First-principles data

| crystal | symmetry | case | functional | result |
|---|---|---|---|---|
| cubic strontium titanium oxide | - | (001)-plane biaxial strain: -0.75% | GGA-PBEsol | E(ε) − E(0) 1.824 meV/atom; average in-plane stress (tensile positive) -3.046 GPa |
| K₃HI₂ | P4/mmm, no. 123 | - | HSE06@PBE | theoretical minimum direct band gap 4.551 eV |
| Na2VWO6 | Pnn2 | - | PBE+U | largest local magnetic moment (spin contribution) 1.020 μ_B |
| Cd4S3Se | P3m1 | - | GGA-PBEsol | lowest Γ-point phonon frequency excluding acoustic modes (imaginary reported as negative) 32.07 cm-1 |